We ran DFT-r2SCAN on orthorhombic Pmc2₁ MgZnO2 with Sn at 1.3×10²¹ cm⁻³ on 6.25% of Mg sites (ordered alloy, periodic array of neutral dopants, at the undoped r2SCAN lattice) (remark: not checked against measurements) and found that its average relative lattice constant change expected on relaxing the supercell is 0.455 %, its strain along the a lattice vector with the cell unconstrained is 0.236 %, its relaxed-cell strain along b is 0.199 %, its lattice strain parallel to c on releasing the cell constraint is 0.930 %, its solute lattice expansion coefficient (linear strain per solute number density) is 3.44 Å³ and its theoretical bandgap shift caused solely by the dopants' lattice strain is -0.052 eV. We ran DFT-r2SCAN on an O atom (bonded to 1 In, 1 Ga and 2 Zn; to 1 Ga and 3 Zn without the defect; 2.51 Å from the defect) at interstitial H (charge -1; as H on metal; nearest metals Ga at 1.7 Å, Zn at 1.7 Å, Zn at 2.7 Å, Ga at 3.3 Å and Ga at 3.3 Å) in amorphous InGaZnO4 (remark: not checked against measurements; a learned potential made the glass; usually not the lowest form at this charge; includes a lasting rearrangement of the glass; without the cell's charged background, about 0.2 eV higher per unit of positive charge; with the core hole its sign may differ) and found that its initial-state chemical shift of the O 1s binding energy from its mean in the defect-free film is 0.28 eV and its change in the atom's initial-state O 1s binding energy on introducing the defect is -0.43 eV. We ran DFT-HSE06 on a Ga vacancy near the SiO2/GaN(1-100) interface (3.4 Å into the GaN from interface 2, at a site bonded to 4 N) (remark: one site in one model; the defect moves or rebonds away from this site; this method missed its lab check) and found that its (+3/+2) charge transition level above the VBM of GaN is 0.89 eV, its depth of the (+3/+2) level below the GaN conduction band minimum is 2.32 eV, its trap energy E_T − E_V for the +3/+2 transition, with respect to the a-SiO2 valence band is 2.16 eV, its E_C − E_t (+3/+2, a-SiO2) is 5.31 eV, its (+2/0) charge transition level above the VBM of GaN is 0.93 eV and its depth of the (+2/0) level below the GaN conduction band minimum is 2.29 eV. We ran transition-state theory on HSE06-D3(BJ)//r2SCAN+rVV10 on the etch step (*Ge)(*Si)(*SiH)GeH + H2O(g) → (*Ge)(*SiH)GeH(OH) + *SiH (H2O breaking the Ge-Si back bond) on Si0.5Ge0.5(100)-(2×1), with one H on each dimer atom (at the Ge that starts bonded to H at 1.54, Si at 2.40, Si at 2.46 and Ge at 2.44 Å, whose 2.40 Å bond breaks, 1.22 nm² cell) (remark: r2SCAN+rVV10 missed its lab check on barriers; one random arrangement of the alloy) and found that its log₁₀ of the barrier-crossing rate (s⁻¹ per free site) from the gas phase at 25 °C and 1 Torr is -25.4, its log₁₀ of the barrier-crossing rate (s⁻¹ per free site) from the gas phase at 250 °C and 1 Torr is -13.5, its log₁₀ of the barrier-crossing rate (s⁻¹ per free site) from the gas phase at 600 °C and 1 Torr is -7.1, its log₁₀ of the surface reaction rate constant k (s⁻¹) from the adsorbed state at 25 °C is -19.5 and its log₁₀ of the surface reaction rate constant k (s⁻¹) from the adsorbed state at 250 °C is -6.5. When the reactant complex of the gas-phase protolysis Cu(dmap)2 + HN(CH3)2 → Cu(N(CH3)2)(dmap) + Hdmap (doublet; Hdmap: 1-dimethylamino-2-propanol, dmap: 1-dimethylamino-2-propoxide) is calculated with PW6B95-D3(BJ)//ωB97X-D3(BJ) (remark: not checked against measurements), the H − H(separated reactants) at 298 K is -31.3 kJ mol⁻¹. When the isolated Ta adatom on Pd(111) at an A step (square microfacet) is calculated with transition-state theory on r2SCAN+rVV10 with PBEsol's prefactor (remark: this method missed its lab check on barriers; the adatom is metastable, as it's lower once it enters or rearranges the surface; the program warned about an electronic state; the slab's magnetism may be an artefact), the hopping rate per path for step descent at 25 °C is 2.2e-19 s⁻¹, the hopping rate per path for step descent at 100 °C is 3.7e-13 s⁻¹, the hopping rate per path for step descent at 250 °C is 4.6e-06 s⁻¹ and the hopping rate per path for step descent at 400 °C is 0.039 s⁻¹. We ran HSE06 ΔSCF on r2SCAN+rVV10 geometries on a C atom (in C3H9O4Si; bonded to 3 H and C) of the adsorbed product of the step O-SiHMe(OEt)* + O3 → O-SiMe(OEt)(OOOH)* (earlier: SiHMe(OEt)2 binds at O-H and loses OEt as EtOH) on hydroxylated α-cristobalite SiO2(101) (single silanols, 4.9 OH/nm²) (coverage 0.61 per nm²) (remark: its lab check passed, but had no case like this; the product may have lower forms) and found that its E_B(C 1s) (adsorbate-free surface E_vac = 0, calibrated to one experimental line) is 290.55 eV. We ran r2SCAN+rVV10//rev-vdW-DF2 on the surface reaction MoI2* + H* → MoI* + HI* on the Si-terminated Mo5Si3(110) surface (remark: this method puts whole depositions too far uphill) and found that its reaction energy at infinite separation of the adsorbed species is 2.72 eV. We ran r2SCAN+rVV10 on a Ge•(Si₂Ge) dangling bond near the relaxed Si0.75Ge0.25(001)/SiO2 boundary (0.9 Å into the Si0.75Ge0.25 from interface 1, total charge 0, reaction: Ge• + HCl → Ge-Cl + H) (remark: one path at one site in one model; an end point may not be fully relaxed; not checked against measurements) and found that its reaction energy referenced to isolated reactants, with the products fully separated is 0.93 eV. We ran DD-r2SCAN on boron replacing silicon in sinoite (Si2N2O) (net spin 1 μB at charge 0 and 0 μB at charge -1) and found that its E(0/-1) - E_VBM is 1.99 eV and its E_CBM - E(0/-1) is 6.06 eV. When a C atom (in C12H33HfN4; bonded to 3 H and C; one of 4 alike) of reacted Hf(NEtMe)4 (turned into C12H33HfN4 (with H from the slab, on Hf and O)) on hydroxylated monoclinic HfO2(-111) slab carrying 2.3 terminal OH groups, 2.3 bridging OH groups and 2.3 H2O molecules per square nanometer of surface (coverage 0.76 per nm²) is calculated with HSE06 ΔSCF on r2SCAN+rVV10 geometries (remark: its lab check passed, but had no case like this; other products may be lower), the E_B(C 1s) (adsorbate-free surface E_vac = 0, calibrated to one experimental line) is 289.76 eV. We ran r2SCAN+rVV10 on the reaction O-H* + ZnEt2 → O-ZnEt* + C2H6 (first ligand exchange) on TiN(111) terminated by a full O layer occupying the next N lattice sites, with one O in three bearing H (0.93 nm² cell) and found that its transition-state Bader charge of the reacting H atom is 0.50 e, its transition-state Bader charge of the reacting Zn atom is 0.99 e and its transition-state Bader charge of the reacting C atom is -0.40 e. When a C atom (in C4H10N; bonded to 2 H, N and C; one of 2 alike) of reacted Hf(NEt2)4 (split into C12H30HfN3 (on O) and C4H10N (on Mo)) on Mo(110), with half a layer of O in threefold hollows (2×1) (coverage 0.55 per nm²) is calculated with r2SCAN+rVV10 (remark: other products may be lower), the minimum C–H bond length is 1.09 Å, the longest C–H bond length is 1.10 Å, the C-N bond distance is 1.49 Å, the bonded C–C distance is 1.51 Å and the vertical distance above the highest heavy atom of the adsorbate-free surface is 1.8 Å. We ran rev-vdW-DF2//r2SCAN+rVV10 on the etch step *Zr + *OH + HF(g) + NH3(g) → *Zr-F + H2O(g) + NH3(g) (HF turning OH into H2O, with NH3 as the proton's relay) on monoclinic ZrO2(001) carrying 7.5 bridging OH groups per nm² (1.07 nm² cell) (remark: not checked against measurements; other bonds change too) and found that its reaction energy from separated reactants to separated products at the most favorable site found is -0.46 eV. We ran r2SCAN on HSE06 geometries on a pair made of tellurium replacing phosphorus and silicon replacing gallium in zinc-blende GaP (No. 216) (charge +1, spin 1/2, about C3v symmetry, nucleus: P with 1 Si at 2.24 Å and 3 Ga at 2.37 to 2.39 Å, 2.24 Å from the atom with the most spin, mean of 3 alike) (remark: this charge is never the stable one; the isotropic part lacks core polarization) and found that its isotropic hfcc a(³¹P) is 207 MHz and its ³¹P dipolar HFC A_dip (A∥ = A_iso + 2A_dip) is 5.01 MHz. We ran LAK on r2SCAN geometries on an In atom (bonded to 5 O; to 4 O without the defect; 3.88 Å from the defect) at an O vacancy (charge +2; the missing O was bonded to 2 In and 1 Zn; nearest metals Zn at 1.5 Å, In at 2.1 Å, Zn at 2.7 Å, In at 2.9 Å and Zn at 3.1 Å) in amorphous In-Zn oxide (In:Zn = 2:1) (remark: such values missed their lab check, which had only other elements; a learned potential made the glass) and found that its ¹¹⁵In nuclear quadrupole coupling constant (C_Q) is -357 MHz. We ran r2SCAN+rVV10 on AgBiP2S6 monolayer, CuInP2S6 structure type (relaxed from a polar start, dipole pointing up) (remark: not checked against measurements; it has no polar well) and found that its separation of the two outermost atomic planes is 3.44 Å and its electrostatic potential step ΔV (upper minus lower vacuum) is 0.021 V. We ran rev-vdW-DF2 on incoming H atom adsorbed on Ir(211) with 9.1 H per nm² already on the surface (1.09 nm² cell) and found that its shortest H-Ir distance (adsorbate H, surface Ir) is 1.80 Å. We ran r2SCAN+rVV10 on an O atom (bonded to C, and to Cu of the surface) of intact adsorbed acetic acid on bare Cu(100) (coverage 0.99 per nm²) and found that its O-C bond distance is 1.23 Å, its d(O–Cu_surf) is 2.06 Å and its vertical distance above the highest heavy atom of the adsorbate-free surface is 2.1 Å. When HF2⁻ attack on a TaO(OH)2-OTaO(OH)2 cluster representing Ta2O5 with Ta–O bond rupture in aqueous medium (6 further explicit waters, etchant at 1 mol/L, a path on which the metal first binds the new group) is calculated with ωB97M-V/C-PCM//B3LYP-D4 (remark: this method missed its lab check; includes the metal's uptake of water; the metal may hold too few waters; forms with a further bridge, which can be much lower, were left out), the Gibbs free energy of the third intermediate (bond intact, new non-water ligand on the metal) relative to the separated reactants at 25 °C is -186.3 kJ mol⁻¹ and the free energy of the product complex with respect to the isolated reactants at 25 °C is -198.9 kJ mol⁻¹. We ran DFT-r2SCAN on interfacial Y in the coincidence cell of Cu(111) on Ta-terminated trigonal Ta2N(0001) (one solute atom per 0.72 nm², matched at 13:9 surface cells, rotated by 13.9°, Ta2N strained by -1.2% and -1.2%) (remark: not checked against measurements; an idealized interface, with no sites tried inside the Ta2N) and found that its solute segregation energy to the lowest-energy site from a substitutional site in bulk Cu (negative if bound) is -0.29 eV. When Ir on Zn's site in wurtzite ZnO (P63mc) (net spin 0 μB at charge +3 and 1 μB at charge +2) is calculated with DFT-HSE06, the mass-weighted lattice relaxation ΔQ between the +3 and +2 charge states is 3.37 amu^½ Å and the maximum displacement of any atom between the q = +3 and q = +2 geometries is 0.21 Å. When a pair made of a vacant nitrogen site and calcium replacing aluminum in wurtzite AlN (charge -1, spin 1/2, about C1 symmetry, nucleus: N with 4 Al at 1.88 Å, 1.88 Å from the atom with the most spin) is calculated with DFT-HSE06, the isotropic hyperfine parameter A_iso of ¹⁴N is 16.2 MHz, the ¹⁴N dipolar HFCC A_dip (A∥ = A_iso + 2A_dip) is 1.70 MHz, the ¹⁴N quadrupole coupling constant e²qQ/h is -0.15 MHz, the asymmetry parameter η is 0.40, the N↑ − N↓ in the atom's Voronoi cell is 0.037 electrons and the s-orbital spin population in the atom's PAW sphere is 0.005 electrons. When O_i near the SiO2/Si0.5Ge0.5(001) interface, Si0.5Ge0.5 strained to Si (2.4 Å into the amorphous SiO2 from interface 1, bonded to 2 Si at charge 0, bonded to 2 Si at charge -2) is calculated with DFT-HSE06 (remark: one site in one model; one charge is only metastable; includes a wider rearrangement of the stack; the defect moves or rebonds away from this site; not converged with the cell's size; its depth differs with its charge; this method missed its lab check), the trap energy E_T − E_V for the -1/-2 transition, with respect to the a-SiO2 valence band is 2.98 eV and the E_C − E_t (-1/-2, a-SiO2) is 4.49 eV.